Simulation summary

CuCdGaS3 (C2221, orthorhombic), pair: Cd Cu
functional: PET-MAD, in a cluster expansion on structures that the potential relaxed and DFT didn't
order–disorder Tc (MLIP cluster expansion): 650 K
antisite fraction at 1000 K from an MLIP-based cluster expansion: 29.2 %
ordering energy ΔE_ord (CE trained on ML potential energies): 16 meV atom⁻¹